Simulation summary

HSE06 hybrid DFT run on InAsS3 in Pnma, Mg on In's site finished: transition level above valence band (+1/-1) = 0.78 eV, transition level below conduction band (+1/-1) = 0.88 eV
r2SCAN+rVV10 run on CaY2Se2S2 in P2/m, (001) surface, ending in half a plane of Ca over Se finished: surface energy = 0.68 J/m2
r2SCAN+U run on monoclinic VNbO4 in C2/m, (001) surface, 2 O termination above V finished: surface energy = 0.82 J/m2
r2SCAN+rVV10 with HSE06 band edges run on rhombohedral GaCdSbS in R3m, nitrogen substitutional on sulfur finished: transition level above valence band (0/-1) = 0.03 eV, transition level below conduction band (0/-1) = 0.88 eV
PBE0 run on monoclinic hafnium oxide in P21/c, complex formed by a fluorine substitutional on oxygen and a magnesium substitutional on hafnium (remark: the host may rearrange around F_O–Mg_Hf(+1)) finished: transition level above valence band (+1/-1) = 1.45 eV
HSE06 hybrid DFT run on BaGa2As2 in P21/c, (100) surface, ending in Ba over As, from the bulk band edges finished: electron affinity = 1.18 eV
r2SCAN with HSE06 band edges run on ordered inverse spinel zinc orthostannate in P4122, vacant zinc site, 4a site at (0, 0.22, 0) finished: transition level above valence band (+2/+1) = 0.68 eV, transition level below conduction band (+2/+1) = 2.58 eV, transition level above valence band (-1/-2) = 1.49 eV, transition level below conduction band (-1/-2) = 1.77 eV
r2SCAN meta-GGA run on InZr2C MAX phase, (10-10) surface, In (out of Zr2In) termination above 2 Zr (out of Zr2In) and 2 C finished: tensile surface stress averaged over directions = 1.5 N/m
r2SCAN+rVV10 on a learned potential's paths run on wurtzite CdSe in P63mc, Cd migration by the vacancy mechanism, charge: 2, path: the easiest finished: migration barrier = 0.90 eV
r2SCAN meta-GGA run on trigonal Ti10Si7 in P-31m, (10-10) surface, 2 Si termination above 2 Ti finished: outer atoms move out from slab middle (Si) = -0.02 Å
r2SCAN meta-GGA run on chalcopyrite GaAs0.5P0.5, (102) surface, Ga2AsP termination above Ga2AsP finished: outer atoms move out from slab middle (Ga) = -0.43 Å, outer atoms move out from slab middle (P) = 0.17 Å, outer atoms move out from slab middle (As) = 0.26 Å
r2SCAN with HSE06 band edges run on zircon-type yttrium orthovanadate, chlorine substitutional on oxygen, defect formation energy minimized over growth conditions (remark: further charges may be stable) finished: formation energy with Fermi level at valence band top (charge +1) = -1.18 eV, formation energy with Fermi level at valence band top (charge 0) = 2.06 eV
r2SCAN+rVV10 run on tetragonal ordered CdTe0.5Se0.5 in P-4m2, neutral vacant cadmium site, cadmium chemical potential at its upper limit finished: change of net moment = 0.0 μB
r2SCAN meta-GGA run on monoclinic ordered Hf0.5Zr0.5O2 in Pc, yttrium substitutional on hafnium, modeled as an ordered alloy (remark: the host may rearrange around Y_Hf(+1)) finished: transition level above valence band (+1/0) = -0.15 eV
HSE06 hybrid DFT run on diamond cubic Si in Fd-3m, In on Si's site next to Te on Si's site finished: binding energy (positive if they attract) (In_Si(-1) + Te_Si(+2) → In_Si–Te_Si(+1)) = 1.35 eV, binding energy (positive if they attract) (In_Si(-1) + Te_Si(+1) → In_Si–Te_Si(0)) = 1.02 eV
r2SCAN meta-GGA run on L12 InZr3, (110) surface, ZrIn termination above 2 Zr and, on the other side, 2 Zr termination above ZrIn finished: mean surface energy = 1.89 J/m², mean tensile surface stress averaged over directions = 1.7 N/m
DD-RSH-CAM run on orthorhombic NbCsB2O6 in Pmn21, vacant oxygen site, 2a site at (0, 0.94, 0.39) (remark: further charges may be stable) finished: transition level above valence band (+2/+1) = 5.05 eV, transition level below conduction band (+2/+1) = 1.77 eV
r2SCAN meta-GGA run on tetragonal Mn2ErSi2 in I4/mmm, (001) surface, a half layer of Er termination above Si finished: surface energy = 2.04 J/m2
r2SCAN meta-GGA run on LuNb0.65Ta0.35O4 in C2/c, random alloy finished: mixing energy = 0.3 meV/atom, interaction parameter = 0.008 eV per shared site, density = 8.47 g/cm³, volume above Vegard's law = 0.0 %
DD-RSH-CAM run on tetragonal Al2TeSe2 in I41md, fluorine substitutional on tellurium finished: transition level above valence band (+1/0) = 1.85 eV, transition level below conduction band (+1/0) = 1.94 eV, transition level above valence band (0/-1) = 2.33 eV, transition level below conduction band (0/-1) = 1.46 eV, transition level above valence band (-1/-3) = 3.17 eV, transition level below conduction band (-1/-3) = 0.62 eV
r2SCAN with HSE06 band edges run on Cd4OS3 in Pmn21, F on S's site, site 4b at 0.25 0.33 0.11, in the growth that favours it most finished: formation energy with Fermi level at valence band top (charge +1) = -1.04 eV, formation energy with Fermi level at valence band top (charge 0) = 0.71 eV
HSE06 hybrid DFT run on monoclinic Ga2Ag2TeSe3 in C2, nitrogen substitutional on selenium, on the 2b lattice site at 0, 0.26, 0.5 finished: transition level above valence band (0/-1) = 0.04 eV, transition level below conduction band (0/-1) = 1.33 eV
r2SCAN meta-GGA run on orthorhombic CuLaBaS3 in Pnma, (100) surface, S termination above S (out of LaS), La (out of LaS) and Cu finished: surface energy = 0.80 J/m2
r2SCAN meta-GGA run on GaTi2N MAX phase, Ga–Ti antisite pair, charge: 0 finished: energy to exchange two nearby atoms = 4.08 eV